an α-In2Se3-type monolayer of In2S3, in a form with sixfold metals and the middle anion moved along a lattice vector, on the polar form's lattice; r²SCAN (remark: not checked against measurements); total energy referenced to the polar state: 20.30 meV per 5-atom cell